Calculated properties

tetragonal Pt4Ni (I4/m) by BEEF-vdW -> density of states within about 0.2 eV of the Fermi level 1.690 states/eV per atom, spin polarisation near the Fermi level -27.47 %, largest spin moment on one atom 0.742 μB
hexagonal Sc3Pd2In3 (P-62m) by GGA-PBEsol -> volume 20 Å³ per atom
orthorhombic Sc3SeS2 (Immm), (001)-oriented surface, 11.1 Å thin film by HSE -> work function 2.8 eV
monoclinic InGa4Al3Sb8 (Cm), substitutional Se on the Sb site (site 2 of 8), sublattice concentration 1/24 by r2SCAN+SOC (remark: doubtful: it includes the strain energy of another functional's geometry) -> substitution energy -0.4 eV